Ni₃P₂ (space group P4̄m2) by r2SCAN+rVV10 => formation enthalpy -0.41 eV/atom
Ni₂Pt₂Co₃Mn (space group P4̄m2) by MS-B86bl (remark: doubtful: it includes the strain energy of another functional's geometry) => formation enthalpy -0.19 eV/atom
In₂Ga₂Co₃ (space group R3̄m) by PBEsol => formation enthalpy -0.05 eV/atom
HfNb2Cu (space group P4/mmm) by HSE06 (remark: doubtful: it includes the strain energy of another functional's geometry) => formation enthalpy 0.15 eV/atom
K₃NaAg₂SbBi (space group Imm2) by HSE06 => formation enthalpy -0.41 eV/atom
BiRuPb₂O₆ (space group Fm3̄m) by HSE06 => formation enthalpy -0.93 eV/atom
Ca₂GeO₄ (space group Ama2) by MACE-MPA-0 (machine-learned potential) => formation enthalpy -2.64 eV/atom
MoIr3Co2 (space group C2/m) by HSE06 (remark: doubtful) => formation enthalpy -0.03 eV/atom
CoAuS₂ (space group P2/c) by RPA@r2SCAN (remark: doubtful: it includes the strain energy of another functional's geometry) => formation enthalpy -0.35 eV/atom
NiPtCoFe (space group Pmmm) by vdW-DF (remark: doubtful: it includes the strain energy of another functional's geometry) => formation enthalpy -0.09 eV/atom
Ga₂ZnS₄ (space group P3̄m1) by PBEsol+D3(BJ) (remark: doubtful: it includes the strain energy of another functional's geometry) => formation enthalpy -0.71 eV/atom
Ag₄Co₃Sr₂ (space group Fmmm) by r2SCAN (remark: not the ground state; doubtful: it includes the strain energy of another functional's geometry) => formation enthalpy 0.11 eV/atom